DFT results

Calculations on a surface O atom (bonded to 3 Hf, and to Zr of the adsorbate; 1.2 Å below the adsorbate-free surface's top heavy atom) beside reacted ZrCl4 (split into Cl3Zr (on Hf and O) and Cl (on Hf)) on OH-terminated m-HfO2(-111) (terminal OH: 2.3 nm⁻², bridging OH: 2.3 nm⁻²) (coverage 0.76 per nm²) with r2SCAN+rVV10 (remark: other products may be lower) yield a shortest O–Hf bond length of 2.16 angstrom, a longest O–Hf bond length of 2.43 angstrom and an O(surface)-Zr(adsorbate) bond distance of 2.24 angstrom.